Computed values

We ran r²SCAN on Sr$_{2}$Pt$_{3}$GaGe$_{4}$ in P$\bar{4}$m2, no. 115 and found that its nearest neighbours (Pt–Ge) is 2.51 Å, its nearest neighbours (Ga–Ge) is 2.61 Å and its nearest neighbours (Sr–Ge) is 3.32 Å.

When Ba$_{2}$NiPd$_{3}$Sn$_{4}$ in P$\bar{4}$m2, no. 115 is calculated with r²SCAN, the states at the Fermi level per eV per atom of its element (Ba 5d) is 0.55, the states at the Fermi level per eV per atom of its element (Ni 3d) is 0.77, the states at the Fermi level per eV per atom of its element (Pd 4d) is 0.25, the states at the Fermi level per eV per atom of its element (Sn 5s) is 0.053 and the states at the Fermi level per eV per atom of its element (Sn 5p) is 0.64.

When La3Cu2Ag2 in C2/m is calculated with r²SCAN, the shear modulus is 13.2 GPa, the Young's modulus is 36.7 GPa, the Poisson ratio is 0.39, the density is 7.09 g/cm³, the hydrostatic bulk modulus is 56.3 GPa and the universal anisotropy index is 0.74.

When SrSnO$_{2}$ in Pmmn, no. 59 is calculated with GW (G0W0 from r²SCAN), the calculated least direct gap is 2.46 eV, the quasiparticle weight at valence top is 0.73, the quasiparticle weight at conduction bottom is 0.75, the calculated band gap with spin-orbit coupling is 2.39 eV and the calculated least direct gap with spin-orbit coupling is 2.46 eV.

When PmRhTeO$_{6}$ in P$\bar{3}$1c, no. 163 is calculated with r²SCAN, the quadrupole coupling size (O) is 6.65 MHz and the highest NQR line (O) is 1.83 MHz.

When Y$_{2}$Ir$_{4}$InSi$_{3}$ in P$\bar{4}$m2, no. 115 is calculated with r²SCAN, the plasma frequency is 3.92 eV, the rms Fermi velocity is 4.34 ×10⁵ m/s, the resistivity times mean free path is 15.0 ×10⁻¹⁶ Ω m², the lowest plasma frequency is 3.20 eV, the highest plasma frequency is 4.23 eV and the resistivity times mean free path along best axis is 13.5 ×10⁻¹⁶ Ω m².

When HfTi$_{6}$Mn$_{2}$ in C2/m, no. 12 is calculated with r²SCAN, the quadrupole coupling size (Mn) is 17.0 MHz and the highest NQR line (Mn) is 5.03 MHz.

We ran HSE06 on FeCl$_{3}$F$_{4}$ in P$\bar{1}$, no. 2 and found that its sizes of the largest moments within atomic spheres (Fe) is 4.03 μB, its sizes of the largest moments within atomic spheres (Cl) is 0.17 μB and its sizes of the largest moments within atomic spheres (F) is 0.12 μB.